Calculated properties

AlGa₄N₅ [R3m] was studied in r²SCAN, where its ΔHf equals -0.84 eV per atom. Sn₃Si₅GeC₃ [Cm] was studied in HSE, where its ΔHf equals 0.42 eV per atom. Pb₆PtPdSr₂ [Amm2] was studied in WC (remark: doubtful: it includes the strain energy of another functional's geometry), where its ΔHf equals -0.39 eV per atom. AlGa₂P₂As [Cm] was studied in SevenNet-l3i5+D3(BJ) (machine-learned potential), where its ΔHf equals -0.44 eV per atom. KRb₂TeH [P4/mmm] was studied in GGA-PBEsol, where its ΔHf equals -0.68 eV per atom. Ni₄LuY₃Sb₄ [P4̄3m] was studied in SCAN+rVV10 (remark: doubtful: it includes the strain energy of another functional's geometry), where its ΔHf equals -1.00 eV per atom. Within PET-OMAD-S (machine-learned potential), CuAgPt₂ [P4mm] is found to have a ΔHf of -0.02 eV per atom. SnGe₂Si₅ [R3m] was studied in WC (remark: doubtful: it includes the strain energy of another functional's geometry), where its ΔHf equals 0.08 eV per atom.